Computed values

Compound & Symmetry & System & Theory & Result \\
\hline
Al$_2$InNP$_2$ & #119 & -4.5% uniaxial strain along [001] & r²SCAN & mean transverse strain 1.422 % \\
AlCu$_2$Ti & #216 & - & SevenNet-0 (machine-learned potential) & shear modulus (Hill average) 19.53 GPa; Young's modulus (Hill average) 55.94 GPa; elastic constant C11 143.0 GPa; elastic constant C12 135.6 GPa; elastic constant C44 48.67 GPa; Poisson's ratio (Hill average) 0.432 \\
inverse perovskite NSbSr$_3$ & - & - & GGA-PBEsol & volume 27.0 Å³/atom \\
LaPdBi2 & P4/nmm & - & SevenNet-l3i5 (machine-learned potential) & elastic constant C44 14.96 GPa; Poisson's ratio (Hill average) 0.359; longitudinal speed of sound in a polycrystal 2.790 km/s; transverse speed of sound in a polycrystal 1.309 km/s; elastic Debye temperature 144.8 K \\
Ag$_2$GeNiS$_4$ & #82 & - & PBEsol+SOC & magnetic moment 0.23 μB/atom \\
AsS$_4$Sc$_4$ & #87 & - & r²SCAN & volume 20.2 Å³/atom \\
Ag$_2$Ca$_3$ & #71 & - & PET-OMAD-S (machine-learned potential) & lowest optical phonon at the zone centre (negative if imaginary) 56.15 cm⁻¹ \\
FeTaO4 & F222 & - & HSE & calculated band gap 3.55 eV \\